As adatom on a freestanding 2H-WSe2 monolayer | HSE06 (remark: a charge is only barely stable) | stable charge state at midgap Fermi level: 0.00 e | highest thermodynamically stable charge state: 1 e | lowest accessible stable charge state q: -1 e